{"formula": "pyrite-type PdN2", "sg": "Pa-3", "case": "neutral H interstitial, 48-atom cell, Pd-rich", "xc": "HSE06", "remark": "doubtful: it includes the strain energy of another functional's geometry", "defect formation energy [eV]": 1.16}
{"formula": "Pb7SnSe3Te5", "sg": "P1, no. 1", "case": "Se(Pb)^0 defect (site 5 of 7), 32-atom supercell, elemental reference states", "xc": "vdW-DF-cx", "remark": "doubtful: it includes the strain energy of another functional's geometry", "defect formation energy [eV]": 2.08}
{"formula": "PbFCl-type CaHCl", "sg": "P4/nmm, no. 129", "case": "V(H)^0 defect, 48-atom supercell, elemental reference states", "xc": "PBEsol", "defect formation energy [eV]": 1.46}
{"formula": "PtNi5Se8", "sg": "I-4m2, no. 119", "case": "V(Ni)^0 defect (4-fold site), 28-atom supercell, elemental reference states", "xc": "PET-OMat-S (machine-learned potential)", "defect formation energy [eV]": 0.63}
{"formula": "Na5NpO6", "sg": "C2/m, no. 12", "case": "V(Na)^0 defect (site 2 of 3), 36-atom supercell, elemental reference states", "xc": "r2SCAN", "defect formation energy [eV]": 4.28}
{"formula": "InGaAsSb", "sg": "P-4m2", "case": "neutral Cu interstitial, 32-atom cell, from the pure elements", "xc": "mBEEF", "remark": "doubtful: it includes the strain energy of another functional's geometry", "defect formation energy [eV]": 1.28}
{"formula": "Zr3SnTe8", "sg": "P63mc, no. 186", "case": "Te(i)^0 defect, 24-atom supercell, elemental reference states", "xc": "PBEsol", "defect formation energy [eV]": -0.02}
{"formula": "Al2S2Se", "sg": "I41md, no. 109", "case": "Se(S)^0 defect, 40-atom supercell, elemental reference states", "xc": "LDA", "remark": "doubtful: it includes the strain energy of another functional's geometry", "defect formation energy [eV]": 0.59}
{"formula": "Cd10SSe5Te4", "sg": "P1", "case": "neutral Se vacancy (site 5 of 5), 40-atom cell, from the pure elements", "xc": "HSE06", "remark": "doubtful: it includes the strain energy of another functional's geometry", "defect formation energy [eV]": 2.85}
{"formula": "Ti5Co3", "sg": "P63/mcm", "case": "neutral O interstitial, 32-atom cell, Ti-rich", "xc": "HSE06", "remark": "doubtful: it includes the strain energy of another functional's geometry", "defect formation energy [eV]": -5.69}
{"formula": "Zr2TiN", "sg": "Immm, no. 71", "case": "C(i)^0 defect, 36-atom supercell, elemental reference states", "xc": "HSE06", "remark": "doubtful: it includes the strain energy of another functional's geometry", "defect formation energy [eV]": -1.96}
{"formula": "IrCo3Si2", "sg": "Pmc21, no. 26", "case": "Co(Ir)^0 defect, 24-atom supercell, elemental reference states", "xc": "r2SCAN+rVV10", "remark": "doubtful: it includes the strain energy of another functional's geometry", "defect formation energy [eV]": 0.43}
{"formula": "Nb4W3", "sg": "P1, no. 1", "case": "W(Nb)^0 defect (site 2 of 4), W-rich case, periodic cell with 35 atoms", "xc": "PBEsol", "remark": "doubtful: it relaxed to a cell whose proportions differ from the given one's by over 8%", "defect formation energy [eV]": -0.16}
{"formula": "Cs2Li4AsSb", "sg": "Pmm2, no. 25", "case": "V(Sb)^0 defect, 32-atom supercell, elemental reference states", "xc": "r2SCAN+D3(BJ)", "remark": "doubtful: it includes the strain energy of another functional's geometry", "defect formation energy [eV]": 4.20}
{"formula": "CuTiZrS4", "sg": "Imma, no. 74", "case": "V(Cu)^0 defect, 28-atom supercell, elemental reference states", "xc": "WC", "remark": "doubtful: it includes the strain energy of another functional's geometry", "defect formation energy [eV]": 0.13}
{"formula": "Ca2Zn7Ga", "sg": "P-4m2, no. 115", "case": "V(Zn)^0 defect (site 1 of 5), 30-atom supercell, elemental reference states", "xc": "r2SCAN", "defect formation energy [eV]": 0.93}
{"formula": "MgCu2Zn10", "sg": "P-1, no. 2", "case": "V(Cu)^0 defect, 26-atom supercell, elemental reference states", "xc": "LDA", "remark": "doubtful: it includes the strain energy of another functional's geometry", "defect formation energy [eV]": 0.76}
{"formula": "WMoAs2Br2", "sg": "P3m1, no. 156", "case": "V(As)^0 defect (next to 3 Mo), 24-atom supercell, elemental reference states", "xc": "r2SCAN+D3(BJ)", "defect formation energy [eV]": 2.72}
{"formula": "SrBi2ZrO6", "sg": "R3, no. 146", "case": "Bi(Sr)^0 defect, 40-atom supercell, elemental reference states", "xc": "SevenNet-0 (machine-learned potential)", "defect formation energy [eV]": 4.54}
{"formula": "PtIn6", "sg": "P4/mmm, no. 123", "case": "V(In)^0 defect (site 1 of 3), Pt-rich case, periodic cell with 28 atoms", "xc": "HSE06", "remark": "doubtful: it includes the strain energy of another functional's geometry", "defect formation energy [eV]": -0.16}
{"formula": "Ta2CSi", "sg": "P63/mmc, no. 194", "case": "C(Si)^0 defect, 32-atom supercell, elemental reference states", "xc": "MACE-MPA-0 (machine-learned potential)", "defect formation energy [eV]": 2.26}
{"formula": "YPd3Al2", "sg": "P63/mmc", "case": "neutral Pd vacancy (4-fold site), 36-atom cell, from the pure elements", "xc": "PBEsol", "defect formation energy [eV]": 2.20}
{"formula": "In2Ga3Al3Sb8", "sg": "P1, no. 1", "case": "V(In)^0 defect (site 1 of 2), 32-atom supercell, elemental reference states", "xc": "PBEsol", "remark": "doubtful", "defect formation energy [eV]": 1.94}
{"formula": "ScZn2Ge", "sg": "P4/mmm", "case": "neutral Sc-on-Ge antisite, 32-atom cell, from the pure elements", "xc": "PBEsol", "defect formation energy [eV]": 1.74}
{"formula": "shandite-type Pd3Tl2S2", "case": "N(i)^0 defect, 28-atom supercell, elemental reference states", "xc": "LDA", "remark": "doubtful: it includes the strain energy of another functional's geometry", "defect formation energy [eV]": 1.47}
{"formula": "Ga6AlAsSb6", "sg": "Imm2, no. 44", "case": "Al(Sb)^0 defect (site 3 of 3), 28-atom supercell, elemental reference states", "xc": "LDA", "remark": "doubtful: it includes the strain energy of another functional's geometry", "defect formation energy [eV]": 1.78}
{"formula": "MnFePt2Ni4", "sg": "Pmm2", "case": "neutral Ni vacancy (site 4 of 4), 32-atom cell, from the pure elements", "xc": "SevenNet-l3i5 (machine-learned potential)", "defect formation energy [eV]": 1.33}
{"formula": "CaAuAs", "sg": "P31m, no. 157", "case": "V(As)^0 defect (next to 3 Au and 6 Ca), 27-atom supercell, elemental reference states", "xc": "PBEsol", "defect formation energy [eV]": 2.39}
{"formula": "In2TiO5", "sg": "Cmcm, no. 63", "case": "V(Ti)^0 defect, 32-atom supercell, elemental reference states", "xc": "SevenNet-0 (machine-learned potential)", "defect formation energy [eV]": 11.72}
{"formula": "InAlAsSb", "sg": "P-4m2, no. 115", "case": "V(As)^0 defect, 32-atom supercell, elemental reference states", "xc": "r2SCAN+D4", "remark": "doubtful: it includes the strain energy of another functional's geometry", "defect formation energy [eV]": 3.30}
{"formula": "HgZn2SeTe2", "sg": "P3m1, no. 156", "case": "Hg(Zn)^0 defect (site 4 of 4), 36-atom supercell, elemental reference states", "xc": "HSE06", "remark": "doubtful: it includes the strain energy of another functional's geometry", "defect formation energy [eV]": 0.88}
{"formula": "NbPt7", "sg": "C2/m, no. 12", "case": "H(i)^0 defect, Pt-rich case, periodic cell with 32 atoms", "xc": "r2SCAN", "defect formation energy [eV]": 0.60}